Crystal; Case; Functional; Remark; Result
oxygen vacancy near the a-SiO2/a-InGaZnO4 interface; distance from interface 1 into the amorphous SiO2: 5.6 Å; r2SCAN; "one site in one model; one charge is only metastable; includes a wider rearrangement of the stack; an unsure charge correction; the same calculation in HSE06 missed its lab check"; "transition level above valence band of amorphous InGaZnO4 (+2/+1) 3.62 eV; transition level above valence band of amorphous InGaZnO4 (+2/0) 3.23 eV"
N_O with added F near the a-Al2O3/a-InGaZnO4 interface; distance from interface 1 into the amorphous InGaZnO4: 6.5 Å; r2SCAN; "one site in one model; one charge is only metastable; the glass itself may hold the carrier; includes a wider rearrangement of the stack; its depth differs with its charge; the same calculation in HSE06 missed its lab check"; "transition level above valence band of amorphous InGaZnO4 (+1/0) 1.54 eV; transition level above valence band of amorphous InGaZnO4 (0/-1) 2.17 eV"
substitutional Zn on an Hf site near the amorphous HfO2/amorphous InGaZnO4 interface; layer: amorphous HfO2, distance from interface 2: 5.5 Å, bonded atoms: 7 O; HSE06; "one site in one model; a metastable level; involves a charge at which the stack's own anions bond to each other; this method missed its lab check"; "transition level above valence band of amorphous InGaZnO4 (0/-1) 2.24 eV; transition level below conduction band of amorphous InGaZnO4 (0/-1) 0.38 eV; transition level above valence band of amorphous HfO2 (0/-1) 1.86 eV; transition level below conduction band of amorphous HfO2 (0/-1) 3.70 eV"